First-principles data

Al on La's site in hexagonal La2O3 in P-3m1 (charge -1, Cs but nearly C3v symmetry) was studied in r2SCAN, where its interatomic distance d_Al–O from the defect Al, averaged over 4 adjacent O atoms equals 1.794 Å and its total magnetic moment (spin contribution) equals 1 μB.